Simulation summary

| formula | space group | case | method | remark | electronic DOS in a window of about ±0.4 eV centered on the Fermi energy [states/eV per atom] |
|---|---|---|---|---|---|
| Ti₅Ta₃N₄ | P4mm | - | SOGGA | - | 0.723 |
| La₃Y₃ScSe₈ | R3̄m | - | BEEF-vdW | - | 0.589 |
| rhombohedral Bi | R3̄m | - | DFT-LDA | doubtful | 0.190 |
| VSiTe | P4/nmm | iodine-for-tellurium substitution, 1 out of 8 | HSE06+D3(BJ) | - | 0.418 |